{"formula": "atomic H adsorbed on Ru(0001) precovered with 1.9 chd per nm²", "case": "1.59 nm² cell, chd: 1,3-cyclohexadiene", "xc": "rev-vdW-DF2", "remark": "this method missed its lab check on clean surfaces", "ΔE_form, H₂(g) reference [eV]": -0.58}